Crystal  Space group  Case  Theory  Remark  Result
NaLiSn$_{4}$As$_{4}$  P2/m  +1.6% biaxial strain in the (001) plane, other dimensions held  r2SCAN meta-GGA  -  electronic density of states near the Fermi level (within about 0.2 eV) 0.301 states/eV per atom; strain energy E$_{s}$ 4.847 meV/atom; average in-plane normal stress (+ tensile, − compressive) 1.825 GPa
tetragonal barium metatitanate  P4mm  +2% biaxial strain in the (001) plane, other dimensions held  DFT (PBE)  doubtful  strain energy E$_{s}$ 11.10 meV/atom
ordered HgSe$_{0.5}$Te$_{0.5}$  P3m1  -  DFT (PBE)  -  E$_{form}$ -0.15 eV/atom
10H-zinc monosulfide  -  -3% uniaxial strain along [11-20]  DFT (PBEsol)  -  strain energy E$_{s}$ 5.638 meV/atom; σ (uniaxial, tension positive) -2.969 GPa